{"compound": "Sr2PtAs2", "space_group": "Immm", "method": "r2SCAN", "visible light transmittance of a film 200 nm thick [%]": 0.00, "plasmonic figure of merit −ε′/ε″ at 555 nm": 0.00, "555 nm reflectivity [%]": 37, "polarization contrast in reflectance at 555 nm [points]": 14}